triclinic Y6Ge2As3Se (P-1), neutral selenium on the germanium site (SeGe), pure-element reservoirs, 36-atom supercell by HSE06 hybrid DFT (remark: doubtful: it includes the strain energy of another functional's geometry) → formation energy -3.5 eV
ZrAgCu (P-6m2), neutral C interstitial, 36-atom cell by HSE06 hybrid DFT → density of states within about 0.4 eV of the Fermi level 0.492 states/eV per atom
Ga2AlTe3 (C2/m) by r²SCAN+D3(BJ) → lattice constant a 17.76 Å, lattice constant b 4.094 Å, lattice constant c 10.63 Å
orthorhombic Zr2TiPd3GeSi2 (Imm2) by HSE06 hybrid DFT → theoretical band gap 1.0 eV
cubic BaMg3 intermetallic (Fm-3m), (1 1 0) slab, 16.5 Å thick film by DFT-LDA → work function 2.8 eV
tetragonal Ca6YSe8 (calcium yttrium selenide) (I4/mmm), hafnium substitutional on calcium (HfCa), site fraction 1/12 by DFT (PBEsol) → density of states within about 0.4 eV of the Fermi level 0.006 states/eV per atom
orthorhombic SeO2 (P212121), nitrogen substitutional on oxygen (NO) (1-fold site), site fraction 1/16 by r²SCAN+rVV10 → net spin moment of the cell 1 μB, largest spin moment on one atom 0.663 μB
monoclinic Sr6AsP3 (Cm) by PET-OMAD-S (machine-learned potential) → shear modulus (Hill average) 16.76 GPa, Young's modulus (Hill average) 43.36 GPa, highest zone-centre vibration of the computed cell 234.8 cm⁻¹, energy of mixing from Sr3P2 and Sr3As2 in the P-3m1 structure 1.647 meV/atom, Poisson's ratio (Hill average) 0.294, longitudinal speed of sound in a polycrystal 3.873 km/s
triclinic Ca2Zn2Bi3 intermetallic (P-1), lead substitutional on bismuth (PbBi) (next to 1 Bi, 6 Ca and 1 Zn), site fraction 1/12 by r2SCAN meta-GGA → substitution energy 0.4 eV
tetragonal AuAsO4(1 0 0) slab (I-4), 15.1 Å thick film by DFT-LDA → electron affinity 6.4 eV
orthorhombic CuCoNiS4 (copper cobalt nickel sulfide) (Imma), neutral nickel on the sulfur site (NiS) (next to 1 Co, 1 Cu and 2 Ni), 28-site supercell by DFT (PBEsol) → density of states within about 0.4 eV of the Fermi level 0.444 states/eV per atom
WO2 (Fm-3m), (110) surface, 8.6 Å film by HSE06 hybrid DFT → work function 4.3 eV [lab value: WO2 (P21/c): work function 4.95 eV]
orthorhombic Ti7As2S2 (Imm2), selenium substitutional on sulfur (SeS), site fraction 1/6 by DFT (PBEsol) → density of states within about 0.4 eV of the Fermi level 0.653 states/eV per atom
VMoPt14 (P4/mmm), neutral V-on-Pt antisite (site 5 of 5), 32-atom cell, from the pure elements by SevenNet-0 (machine-learned potential) → formation energy -1.6 eV
trigonal Ca2Ni3CuSi2 (calcium nickel copper silicide) (P3m1), (11-20) slab, 9.9 Å thick film by r2SCAN meta-GGA → mean distance to the nearest neighbour 2.424 Å, distance between the film's outermost nuclei 8.365 Å, shortest distance between two atoms 2.236 Å
hexagonal TaMo2CN2(11-20) slab (P-6m2), 4.3 Å thick film by HSE06 hybrid DFT → theoretical band gap 0.0 eV
tetragonal ScGeTe(1 0 0) slab (P4/nmm), 5.7 Å thick film by AM05 (remark: doubtful) → density of states within about 0.2 eV of the Fermi level 0.641 states/eV per atom
trigonal NbV5 intermetallic (P-3m1), (10-10) slab, 7.4 Å thick film by DFT (PBEsol) → density of states within about 0.2 eV of the Fermi level 1.581 states/eV per atom
orthorhombic SrCu2O3 (strontium copper oxide) (Cmmm), fluorine substitutional on oxygen (FO) (3-fold site), 16.7% F-doped by vdW-DF-cx → density of states within about 0.4 eV of the Fermi level 0.329 states/eV per atom
sudovikovite (PtSe2), aluminum substitutional on platinum (AlPt), site fraction 1/9 by rev-vdW-DF2 → density of states within about 0.4 eV of the Fermi level 0.250 states/eV per atom
In5Ga3 (Fmmm) by r2SCAN meta-GGA → formation energy 0.1 eV per atom
hexagonal ScZrIn intermetallic (P63/mmc), (10-10) slab, 13.0 Å thick film by HSE06 hybrid DFT → theoretical band gap 0.0 eV
orthorhombic Ba2TiS3Se (Immm), tellurium substitutional on selenium (TeSe), site fraction 1/5 by HSE06 hybrid DFT → theoretical widest gap near the Fermi level 0.413 eV, theoretical gap between filled and empty levels 0.413 eV
monoclinic Li2TaO3 (lithium tantalum oxide) (C2/m) by r2SCAN meta-GGA → formation energy -2.6 eV per atom